We ran HSE06 with spin–orbit coupling on In2Te2S (I41md) and found that its σ/τ (undoped, 900 K) is 9.4e-05 ×10¹⁸ per Ω m s.

We ran r2SCAN with spin–orbit coupling on P2 Se6 Sn2 (P2$_{1}$/c) (remark: The undoped crystal's own electrons and holes change the coefficient by 10 μV/K or more up to 10¹⁸ per cm³ at 900 K, and the second set's often at heavier doping and lower temperature too. Those values hang on the gap, and on giving electrons and holes the same relaxation time. r2SCAN usually makes a gap too narrow. HSE06 gives these bands a gap of 1.67 eV) and found that its σ/τ (undoped, 900 K) is 0.0032 ×10¹⁸ per Ω m s.

When kesterite Ag$_{2}$ZnGeSe$_{4}$ is calculated with r2SCAN with spin–orbit coupling (remark: The undoped crystal's own electrons and holes change the coefficient by 10 μV/K or more up to 10¹⁹ per cm³ at 900 K, and the second set's often at heavier doping and lower temperature too. Those values, of which some even have their sign reversed, hang on the gap, and on giving electrons and holes the same relaxation time. r2SCAN usually makes a gap too narrow. HSE06 gives these bands a gap of 1.23 eV), the σ/τ (undoped, 600 K) is 0.0071 ×10¹⁸ per Ω m s and the σ/τ (undoped, 900 K) is 0.12 ×10¹⁸ per Ω m s.

We ran r2SCAN with spin–orbit coupling on Ge1 In2 Se4 (C2/m) (remark: The undoped crystal's own electrons and holes change the coefficient by 10 μV/K or more up to 10¹⁹ per cm³ at 600 K and up to 10²⁰ at 900 K, and the second set's often at heavier doping and lower temperature too. Those values, of which some even have their sign reversed, hang on the gap, and on giving electrons and holes the same relaxation time. r2SCAN usually makes a gap too narrow. HSE06 gives these bands a gap of 0.56 eV) and found that its electrical conductivity divided by relaxation time (undoped, third-best conducting axis, 300 K) is 0.0060 ×10¹⁸ per Ω m s, its electrical conductivity divided by relaxation time (undoped, third-best conducting axis, 600 K) is 0.29 ×10¹⁸ per Ω m s and its electrical conductivity divided by relaxation time (undoped, third-best conducting axis, 900 K) is 1.4 ×10¹⁸ per Ω m s.

When As1 Cu1 Pt1 S2 (Cmc2$_{1}$) is calculated with HSE06 with spin–orbit coupling, the intrinsic electrical conductivity in the c direction divided by the relaxation time at 300 K is 0.00034 ×10¹⁸ per Ω m s, the intrinsic electrical conductivity in the c direction divided by the relaxation time at 600 K is 0.056 ×10¹⁸ per Ω m s and the intrinsic electrical conductivity in the c direction divided by the relaxation time at 900 K is 0.39 ×10¹⁸ per Ω m s.

When Ag2 Al1 Ga1 O4 (P$\bar{3}$m1) is calculated with r2SCAN with spin–orbit coupling, the σ/τ (undoped, 900 K) is 0.0019 ×10¹⁸ per Ω m s.

When C2 La1 Rh1 (P4$_{1}$) is calculated with HSE06 with spin–orbit coupling, the intrinsic σ/τ along the a axis at 300 K is 0.14 ×10¹⁸ per Ω m s, the intrinsic σ/τ along the a axis at 600 K is 2.3 ×10¹⁸ per Ω m s, the intrinsic σ/τ along the a axis at 900 K is 7.0 ×10¹⁸ per Ω m s, the intrinsic electrical conductivity in the c direction divided by the relaxation time at 300 K is 0.045 ×10¹⁸ per Ω m s, the intrinsic electrical conductivity in the c direction divided by the relaxation time at 600 K is 0.61 ×10¹⁸ per Ω m s and the intrinsic electrical conductivity in the c direction divided by the relaxation time at 900 K is 1.5 ×10¹⁸ per Ω m s.

When LaTeCl (P4/nmm) is calculated with r2SCAN with spin–orbit coupling (remark: The undoped crystal's own electrons and holes change the coefficient by 10 μV/K or more up to 10¹⁹ per cm³ at 900 K, and the second set's often at heavier doping and lower temperature too. Those values hang on the gap, and on giving electrons and holes the same relaxation time. r2SCAN usually makes a gap too narrow. HSE06 gives these bands a gap of 0.89 eV), the σ/τ (undoped, 600 K) is 0.0045 ×10¹⁸ per Ω m s and the σ/τ (undoped, 900 K) is 0.080 ×10¹⁸ per Ω m s.

We ran r2SCAN with spin–orbit coupling on Ba2 Sn1 Te3 (C2/c) and found that its intrinsic conductivity normalised by the scattering time τ along the axis of highest σ at 900 K is 0.00059 ×10¹⁸ per Ω m s, its undoped σ/τ along the second-best conducting axis at 900 K is 9.8e-05 ×10¹⁸ per Ω m s and its electrical conductivity divided by relaxation time (undoped, third-best conducting axis, 900 K) is 6.1e-05 ×10¹⁸ per Ω m s.

We ran HSE06 with spin–orbit coupling on N1 S1 Sn1 (P2$_{1}$/c) and found that its σ/τ (undoped, 900 K) is 0.00015 ×10¹⁸ per Ω m s.

When Au1 Cs1 Se3 (C2/c) is calculated with r2SCAN with spin–orbit coupling (remark: The undoped crystal's own electrons and holes change the coefficient by 10 μV/K or more up to 10¹⁸ per cm³ at 900 K, and the second set's often at heavier doping and lower temperature too. Those values hang on the gap, and on giving electrons and holes the same relaxation time. r2SCAN usually makes a gap too narrow. HSE06 gives these bands a gap of 1.71 eV), the σ/τ (undoped, 600 K) is 2.8e-05 ×10¹⁸ per Ω m s and the σ/τ (undoped, 900 K) is 0.0030 ×10¹⁸ per Ω m s.

We ran r2SCAN with spin–orbit coupling on S5 Ta3 (P1) (remark: The undoped crystal's own electrons and holes change the coefficient by 10 μV/K or more up to 10²⁰ per cm³ at 300 K, up to 10²⁰ at 600 K and up to 10²⁰ at 900 K, and the second set's often at heavier doping and lower temperature too. Those values hang on the overlap, and on giving electrons and holes the same relaxation time. r2SCAN can close a real gap. HSE06 gives these bands no gap) and found that its intrinsic conductivity normalised by the scattering time τ along the axis of highest σ at 300 K is 6.0 ×10¹⁸ per Ω m s, its intrinsic conductivity normalised by the scattering time τ along the axis of highest σ at 600 K is 11 ×10¹⁸ per Ω m s, its intrinsic conductivity normalised by the scattering time τ along the axis of highest σ at 900 K is 17 ×10¹⁸ per Ω m s, its undoped σ/τ along the second-best conducting axis at 300 K is 4.9 ×10¹⁸ per Ω m s, its undoped σ/τ along the second-best conducting axis at 600 K is 8.0 ×10¹⁸ per Ω m s and its undoped σ/τ along the second-best conducting axis at 900 K is 11 ×10¹⁸ per Ω m s.

We ran r2SCAN with spin–orbit coupling on As1 Ba1 Mg1 P1 Sr1 (Cmc2$_{1}$) and found that its intrinsic σ/τ along the a axis at 600 K is 3e-05 ×10¹⁸ per Ω m s, its intrinsic σ/τ along the a axis at 900 K is 0.0039 ×10¹⁸ per Ω m s, its intrinsic electrical conductivity in the b direction divided by the relaxation time at 600 K is 8.4e-06 ×10¹⁸ per Ω m s, its intrinsic electrical conductivity in the b direction divided by the relaxation time at 900 K is 0.0010 ×10¹⁸ per Ω m s, its intrinsic electrical conductivity in the c direction divided by the relaxation time at 600 K is 1.5e-05 ×10¹⁸ per Ω m s and its intrinsic electrical conductivity in the c direction divided by the relaxation time at 900 K is 0.0018 ×10¹⁸ per Ω m s.

We ran r2SCAN with spin–orbit coupling on Se1 Si1 (Cmc2$_{1}$) (remark: The undoped crystal's own electrons and holes change the coefficient by 10 μV/K or more up to 10¹⁸ per cm³ at 600 K and up to 10¹⁹ at 900 K, and the second set's often at heavier doping and lower temperature too. Those values, of which some even have their sign reversed, hang on the gap, and on giving electrons and holes the same relaxation time. r2SCAN usually makes a gap too narrow. HSE06 gives these bands a gap of 1.01 eV) and found that its σ/τ (undoped, 300 K) is 1.5e-05 ×10¹⁸ per Ω m s, its σ/τ (undoped, 600 K) is 0.016 ×10¹⁸ per Ω m s and its σ/τ (undoped, 900 K) is 0.22 ×10¹⁸ per Ω m s.

We ran r2SCAN with spin–orbit coupling on 2H-MoS$_{2}$ (P6$_{3}$/mmc) (remark: The undoped crystal's own electrons and holes change the coefficient by 10 μV/K or more up to 10¹⁸ per cm³ at 900 K, and the second set's often at heavier doping and lower temperature too. Those values hang on the gap, and on giving electrons and holes the same relaxation time. r2SCAN usually makes a gap too narrow. HSE06 gives these bands a gap of 1.42 eV) and found that its intrinsic σ/τ along the a axis at 600 K is 0.00051 ×10¹⁸ per Ω m s, its intrinsic σ/τ along the a axis at 900 K is 0.025 ×10¹⁸ per Ω m s, its intrinsic electrical conductivity in the c direction divided by the relaxation time at 600 K is 0.00030 ×10¹⁸ per Ω m s and its intrinsic electrical conductivity in the c direction divided by the relaxation time at 900 K is 0.017 ×10¹⁸ per Ω m s.

When D024 TiNi$_{3}$ is calculated with r2SCAN with spin–orbit coupling (remark: The undoped crystal's own electrons and holes change the coefficient by 10 μV/K or more up to 10²¹ per cm³ at 300 K, up to 10²¹ at 600 K and up to 10²¹ at 900 K, and the second set's often at heavier doping and lower temperature too. Those values, of which some even have their sign reversed, hang on the overlap, and on giving electrons and holes the same relaxation time. HSE06 gives these bands no gap), the σ/τ (undoped, 300 K) is 79 ×10¹⁸ per Ω m s, the σ/τ (undoped, 600 K) is 81 ×10¹⁸ per Ω m s and the σ/τ (undoped, 900 K) is 84 ×10¹⁸ per Ω m s.